First-principles data

tetragonal AuAgPt6 (No. 123), 1:1 superlattice by LAK => density of states within about 0.4 eV of the Fermi energy 0.917 states/eV per atom
Mg2TiVIr2Zn2 (Pmn21), 2 + 2 superlattice by GGA-PBEsol => E_form -0.33 eV/atom
orthorhombic Cu2Ir2RuAgNb2 (No. 47), 1:1 superlattice by PET-MAD-S 1.6 (machine-learned potential) => VRH shear modulus G 65.85 GPa, Hill Young's modulus E_H 178.6 GPa, VRH Poisson's ratio 0.356, polycrystalline longitudinal sound velocity 4.799 km s⁻¹, v_t (polycrystal) 2.269 km s⁻¹, elastic-constant Debye temperature T_D 310.3 K
AlGaTe2 (P4/nmm), 4 + 4 superlattice by r2SCAN meta-GGA => mean atomic volume 25.3 Å³ per atom
orthorhombic GaAlCo2Sc (No. 67), 2:2 superlattice by GGA-PBEsol => mean atomic volume 14.8 Å³ per atom
tetragonal Mg2RbCsSb2 (No. 99) by HSE06 hybrid DFT => hole effective mass (harmonic mean over directions) 0.490 m_e, VRH shear modulus G 12.51 GPa, Hill Young's modulus E_H 30.70 GPa, second-order elastic constant C11 49.43 GPa, second-order elastic constant C12 6.90 GPa, second-order elastic constant C13 10.68 GPa
AuAlS2 (P3m1) by GGA-PBEsol => mean atomic volume 17.7 Å³ per atom
BaSrSe4Te2 (P21), 2 + 2 superlattice by GGA-PBEsol => E_form -1.06 eV/atom
rhombohedral WTaS4 (No. 160), 2:2 superlattice by optB88-vdW => density of states within about 0.4 eV of the Fermi energy 0.336 states/eV per atom
Fe3Ir4Cu (P4/mmm) by GGA-PBEsol (remark: not the ground state) => E_form 0.02 eV/atom
orthorhombic Zr2SiGe (No. 26), 1:1 superlattice by GGA-PBEsol => calculated E_gap 0.00 eV
Ti2Cu3 (I4/mmm) by HSE06 hybrid DFT => magnetic moment per atom 0.33 μB/atom